We ran PBEsol on a C_N center in trigonal N1 Ta1 Ti1 (space group P3m1) (1 in 9) and found that its mean density of states in a window of roughly ±0.4 eV centred on E_F is 0.400 states/eV per atom.
When a tetragonal Pb4 S1 Se2 Te1(110) slab (space group P4/mmm) (9.2 Å film) is calculated with HSE06, the calculated minimum direct band gap is 0.905 eV.
We ran optB86b-vdW on cubic Ag3 Cu1 Hf4 Mg4 Zn4 (space group P-43m) (remark: doubtful: it includes the strain energy of another functional's geometry) and found that its energy relative to the composition-weighted average of MgHfCuZn and MgHfAgZn in their F-43m forms is -0.514 meV/atom.
We ran r2SCAN on tetragonal Cu4 Pd5 W1 (space group P4/mmm) and found that its mean density of states in a window of roughly ±0.2 eV centred on E_F is 0.568 states/eV per atom.
When a neutral Sc vacancy (8-fold site) in Sc3Rh4Ga (space group R-3m) (32-atom cell) is calculated with optPBE-vdW, the mean density of states in a window of roughly ±0.4 eV centred on E_F is 0.337 states/eV per atom.
We ran HSE06 on a (11-20) film of Br6 Cr1 Mg1 Rb1 (about 10 Å thick, with I for the outermost Br) and found that its ionization potential is 6.90 eV.
We ran r²SCAN+D4 on hexagonal Al1 Cu5 (space group P-62m) and found that its mean density of states in a window of roughly ±0.2 eV centred on E_F is 0.268 states/eV per atom.
When a Hf_In center in wurtzite InN (1 in 18) is calculated with HSE06 (remark: doubtful: it includes the strain energy of another functional's geometry), the substitution energy is -3.48 eV.
When an orthorhombic Ba1 In2 Ir1(110) slab (space group Cmcm) (8.2 Å film) is calculated with HSE06, the mean density of states in a window of roughly ±0.2 eV centred on E_F is 0.636 states/eV per atom.
When triclinic Cu1 S6 Se1 Sn1 Y3 (space group P1) (middle pair) is calculated with HSE06, the minimum distance between the two selenium atoms is 5.031 Å.
When cubic Mg1 Pt3 (space group Pm-3m) is calculated with r²SCAN+SOC, the mean density of states in a window of roughly ±0.2 eV centred on E_F is 0.876 states/eV per atom and the average Fermi velocity is 4.055 10⁵ m/s.
We ran PBEsol on O substituting for N (site 5 of 6) in HfZr4NbN6 (space group P3m1) (1 in 18) and found that its mean density of states in a window of roughly ±0.4 eV centred on E_F is 0.341 states/eV per atom.
When a Ca_Zn center in tetragonal Cu2 S4 Sn1 Zn1 (space group I-42m) (1 in 4) is calculated with r2SCAN, the a-axis lattice constant is 5.494 Å, the c-axis lattice parameter is 10.82 Å, the average distance from the dopant site to its 4 nearest neighbors is 2.640 Å and the ΔV_atom/V_atom is 3.100 %.
When a neutral Va_Lu center in a sheet of Br1 H2 Lu1 (32-atom cell) is calculated with r2SCAN, the thickness t measured between outermost atomic centres is 6.966 Å, the avg. 1NN radial relaxation around the defect (+ outward, − inward) is 0.350 Å and the maximum host-atom displacement is 2.114 Å.
When an Au_Hf center in rocksalt HfC (1 in 16) is calculated with PBEsol, the substitution energy is 7.10 eV.
We ran HISS on a monoclinic I1 S2 Sb1 Sr1(110) slab (space group P21/m) (4.2 Å film) (remark: doubtful: it includes the strain energy of another functional's geometry) and found that its E_surf is 0.14 J/m².